Simulation summary

Q: What does r2SCAN+rVV10 give for a loss peak (mostly the O-H stretch of hydrogen-bonded OH bonded to two Hf) in the infrared difference spectrum (after less before, reacting groups only, field normal to the surface, 20 cm-1 line width) of the step O-H* + HfBr4 → O-HfBr3* + HBr on HfO₂(-111) (monoclinic, hydroxylated, terminal OH 2.3/nm², bridging OH 2.3/nm²) (1.3 nm² surface cell) (remark: not checked against measurements; the product may have lower forms)?
A: The infrared (IR) absorption intensity lost per simulation cell, as for one line of the same height is 75 km/mol.

Q: What does LAK give for rock-salt LuBi (structure optimized with r2SCAN) (remark: without dispersion, so weakly bound layers or chains may lie too far apart)?
A: The ρ₀λ product (constant mean free path approximation) is 63.5 ×10⁻¹⁶ Ω m².

Task: estimate the r2SCAN with HSE06 band edges result for B on the O site in hexagonal La₂O₃ in P-3m1, no. 164 (occupying 1a, 6 La + 6 O coordination at an average 2.94 Å, most favourable growth limit (B at -0.77 eV, O at -6.12 eV relative to the elements)) (remark: not checked against measurements).
Answer: formation energy at the VBM for charge state +4 -10.45 eV, formation energy at the VBM for charge state +3 -7.32 eV, formation energy at the VBM for charge state +2 -3.95 eV, formation energy at the VBM for charge state +1 -0.54 eV, formation energy at the VBM for charge state 0 3.14 eV and formation energy at the VBM for charge state -1 6.89 eV

Task: estimate the harmonic transition-state theory on rev-vdW-DF2 result for the reaction Al(CH3)3Cl* + RhCl2* → Al(CH3)2Cl* + Rh(CH3)Cl2* on Rh(111) (remark: this method missed its lab check on barriers; a pose with a barely broken bond is lower; only an estimate, as no saddle converged; further bonds break past the saddle).
Answer: log10(k_f/s⁻¹) at 200 °C, per site at unit coverages 10.2, log10(k_f/s⁻¹) at 300 °C, per site at unit coverages 10.5 and log10(k_f/s⁻¹) at 400 °C, per site at unit coverages 10.7

Task: estimate the r2SCAN+rVV10 result for a surface Si atom (bonded to 3 Si, and to Ga of the adsorbate; 0.1 Å below the adsorbate-free surface's top heavy atom) beside reacted GaCl3 (split into Ga (on Si) and 3 × Cl (on Si)) on pristine p(2×2)-reconstructed Si(100) with buckled dimers (adsorbed at a surface density of 0.85 × 10¹⁴ per cm²) (remark: other products may be lower).
Answer: shortest Si-Si bond distance 2.36 Å, maximum bond distance r_max(Si–Si) 2.40 Å and Si(surface)-Ga(adsorbate) bond distance 2.67 Å

Q: What does r2SCAN give for grain-boundary Ni in fcc Cu, S11 (113)[1-10] symmetric tilt boundary (one segregated atom for every 0.85 nm² of boundary) (remark: this method missed its lab check)?
A: The solute binding energy at the most stable site relative to a substitutional site in bulk Cu, negative if bound is 0.02 eV.

Q: What does LAK on r2SCAN geometries give for an O atom (bonded to 2 In and 2 Zn; 2.84 Å from the defect) at an O vacancy holding one H (charge +1; as H on metal; the missing O was bonded to 1 In and 2 Zn; nearest metals Zn at 1.9 Å, In at 2.1 Å, Zn at 2.4 Å, Zn at 3.0 Å and Zn at 3.0 Å) in amorphous InGaZnO_x (In/Ga/Zn molar ratio 1/3/6) (remark: such values missed their lab check; a learned potential made the glass)?
A: The ¹⁷O NMR quadrupolar coupling parameter C_Q is -2.87 MHz.

Q: What does RPBE ΔSCF on r2SCAN+rVV10 geometries give for a Cl atom (bonded to Sn) of intact adsorbed SnCl4 on bare (010) surface of NiSi (space group Pnma, b < a and b < c) (adsorbed at a surface density of 0.89 × 10¹⁴ per cm²) (remark: its lab check passed, but had no case like this; the thin slab distorts; the surface is metastable, as it has a lower form; partly dissociated, with a bond stretched by over 18%; at best metastable, as a reacted form is lower; a charge-transfer final state, so the main line may lie higher)?
A: The chlorine 2p3/2 electron binding energy below the Fermi level after calibration against a single experimental peak is 198.39 eV.

Q: What does optB88-vdW//rev-vdW-DF2 give for scission of surface-bound CH₃NH₂ into surface-bound CH₃ and NH₂ on Co(0001) (remark: not checked against measurements)?
A: The energy of reaction with all species adsorbed separately is -0.11 eV.

Q: What does rev-vdW-DF2 give for an antiparallel bilayer of HfSe2 in AbC AcB stacking (at +2% biaxial strain, sites lettered from the bottom, anions in capitals) (remark: not checked against measurements)?
A: The potential step ΔV (upper minus lower vacuum) is 64.3 mV, the interlayer shear frequency ω_S in the rigid-layer model is 11.7 1/cm, the rigid-layer breathing mode frequency is 26.7 1/cm and the avg. ESP at upper-layer atoms minus avg. ESP at lower-layer atoms is 53.7 mV.

Q: What does r2SCAN give for interstitial B in NiAl in Pm-3m (most stable site, B next to 2 Ni and 4 Al)?
A: The net Bader charge of boron is -1.70 e and the volume of the B atom's Bader basin is 12.8 Å³.

Q: What does PBEsol + non-self-consistent spin-orbit coupling on rescaled r2SCAN geometries give for a free-standing (110) slab, 0.68 nm thick, of WSi₂ in I4/mmm, no. 139 (thickness: 3 atomic layers, top-side adsorbate: ordered H at 5.6 atoms/nm², temperature: 300 K, transport direction: [1-1-1]) (remark: not checked against measurements)?
A: The width-normalised Sharvin conductance G_Sh/W is 5.64 G₀/nm, the ballistic Landauer conductance per cross-sectional area G/A is 0.641 ×10¹⁵ S/m², the ballistic conductance per unit area normalised by its bulk value is 3.92, the ratio of electrical conductivity to that of the bulk for a common constant relaxation time is 1.70 and the ballistic conductance normalised by that of the bare film for the same transport direction is 0.830.

Task: estimate the r2SCAN+rVV10 result for Pca2_1 Hf₀.₅Zr₀.₅O₂:Sn with 6.25% Sn on the cation sublattice and 3.12% uncompensated O vacancies on the O sublattice (stress-free, Hf₁₅Zr₁₅Sn₂O₆₂ SQS supercell, one configuration).
Answer: effective coordination number of tin 4.9, average length of bonds to Sn 2.269 Å, effective coordination number of hafnium 6.6, average length of bonds to Hf 2.125 Å, effective coordination number of zirconium 6.6 and average length of bonds to Zr 2.139 Å

Q: What does transition-state theory on r2SCAN+rVV10 give for one Ar atom in hydrogenated amorphous silicon carbide (SiC:H) with 42% H (modelled as Si40C44H60) (at one cell's bottleneck, centred 1.51 Å from the nearest atom of the undisturbed glass, closest contact Ar to H 2.16 Å) (remark: not checked against measurements; the glass is a bond-switching model; uncertain by an order of magnitude or more; a real film may be far more permeable)?
A: The log10 permeability coefficient (mol m⁻¹ s⁻¹ Pa⁻¹) for that cell at 25 °C, dilute gas is -34.7, the log10 permeability coefficient (mol m⁻¹ s⁻¹ Pa⁻¹) for that cell at 200 °C, dilute gas is -27.1 and the log10 permeability coefficient (mol m⁻¹ s⁻¹ Pa⁻¹) for that cell at 400 °C, dilute gas is -23.2.

Q: What does optB88-vdW//rev-vdW-DF2 give for scission of surface-bound SiCl₂(CH₃)₂ into surface-bound SiCl₂CH₃ and CH₃ on Ir(111) (remark: not checked against measurements)?
A: The energy of reaction with all species adsorbed separately is -1.00 eV.

Q: What does HSE06 on r2SCAN geometries give for an O atom (bonded to 3 In and 1 Zn; 2.61 Å from the defect) at an O vacancy (charge 0; the missing O was bonded to 1 In and 2 Ga; nearest metals Ga at 1.4 Å, Ga at 1.5 Å, In at 2.3 Å, In at 3.3 Å and In at 3.7 Å) in amorphous InGaZnO₄ generated with a cooling rate of 270 K/ps (remark: such values missed their lab check; a learned potential made the glass; includes a lasting rearrangement of the glass)?
A: The ¹⁷O NMR quadrupolar coupling parameter C_Q is -2.79 MHz.